Calculated properties

crystalline Si(001) with a nitrided SiO2 overlayer, Si dangling bond (backed by three Si) with added Cl (charge 0; 0.4 Å into the Si from the interface; nearest its centre are Cl at 1.0 Å, Si at 1.0 Å and Si at 2.8 Å) in a stack; PBEsol on HSE06 geometries (remark: atoms' shifts narrowly missed their lab check; one small model of the interface); initial-state Si 2p binding-energy shift caused by the defect (mean over 2 atoms 4.2 Å from the defect's centre) 0.00 eV; initial-state Si 2p binding-energy shift caused by the defect (one atom 4.3 Å from the defect's centre) -0.01 eV; initial-state Si 2p binding-energy shift caused by the defect (one atom 4.5 Å from the defect's centre) 0.09 eV; initial-state Si 2p binding-energy shift caused by the defect (one atom 4.6 Å from the defect's centre) 0.01 eV; initial-state O 1s binding-energy shift caused by the defect (one atom 4.7 Å from the defect's centre) -0.02 eV